tetragonal BaIr₂B₂H in No. 123, (0 0 1) surface plane, different surface termination; r²SCAN; E_surf 0.77 J/m^2
hexagonal SrCuSb in No. 194, (0001) surface plane; r2SCAN+rVV10; E_surf 1.08 J/m^2